thermal ALD of Rh on Rh(211) from Rh(C2H4)2(acac), then H2O, doses: 10 Pa for 2 s then 100 Pa for 10 s, with 5 s purges, acac: acetylacetonate; a mean-field microkinetic model on optB88-vdW//rev-vdW-DF2 (worse than guessing on published processes) (remark: this model missed its lab check; every site acts as a step edge in the model; the model has no sink for the precursor's carbon, so any that stays limits growth; saturation is unsure, as dense layers rebuild the surface; self-limited growth); net per-cycle Rh growth at 200 °C: 2.1 atoms/nm²; net per-cycle Rh growth at 300 °C: 2.9 atoms/nm²; net per-cycle Rh growth at 400 °C: 3.4 atoms/nm²